DFT results

Al2AsCuSe2 (#119) was studied in HSE06 with independent particles, at long wavelengths, where its HSE06 independent-particle birefringence in the long-wavelength limit equals 0.027 and its HSE06 independent-particle refractive index in the long-wavelength limit equals 2.56.
O7PbTi3 (#11) was studied in HSE06 with independent particles, at long wavelengths, where its HSE06 independent-particle birefringence in the long-wavelength limit equals 0.116 and its HSE06 independent-particle refractive index in the long-wavelength limit equals 2.05.
Within HSE06 with independent particles, at long wavelengths, BeZn3Al4Sb4Te4 (Pm) is found to have a HSE06 independent-particle birefringence in the long-wavelength limit of 0.035 and a HSE06 independent-particle refractive index in the long-wavelength limit of 2.88.
LaO4Sr (#8) was studied in HSE06 with independent particles, at long wavelengths, where its HSE06 independent-particle birefringence in the long-wavelength limit equals 0.134 and its HSE06 independent-particle refractive index in the long-wavelength limit equals 1.84.